Computed values

| compound | space group | theory | result |
|---|---|---|---|
| monoclinic gallium sesquisulfide | Cc | r2SCAN | rms displacement u_rms of Ga along [100] at T = 298 K 0.099 Å; Ga rms displacement from equilibrium along b, ⟨u_b²⟩^(1/2), at 298 K 0.099 Å; rms thermal displacement of Ga atoms parallel to c at 298 K 0.094 Å; rms displacement u_rms of S along [100] at T = 298 K 0.101 Å; S rms displacement from equilibrium along b, ⟨u_b²⟩^(1/2), at 298 K 0.101 Å; rms thermal displacement of S atoms parallel to c at 298 K 0.104 Å |
| PaU2S6 | Immm | r2SCAN | 6d-projected local density of states at the Fermi level per eV per protactinium atom 0.013; 5f-projected local density of states at the Fermi level per eV per protactinium atom 0.24; 6d-projected local density of states at the Fermi level per eV per uranium atom 0.042; 5f-projected local density of states at the Fermi level per eV per uranium atom 1.19; 3p-projected local density of states at the Fermi level per eV per sulfur atom 0.024 |